DFT results

| Crystal | Symmetry | System | Theory | Result |
|---|---|---|---|---|
| lead strontium scandium oxide PbSrSc₄O₈ | P3̄1m, No. 162 | - | LDA | theoretical direct gap Eg,dir 3.344 eV |
| fluorite-type PtSn₂ | Fm3̄m, No. 225 | +1.5% (111) biaxial strain | PET-OMat-S (machine-learned potential) | strain energy 0.552 meV/atom; average in-plane normal stress (+ tensile, − compressive) 0.470 GPa |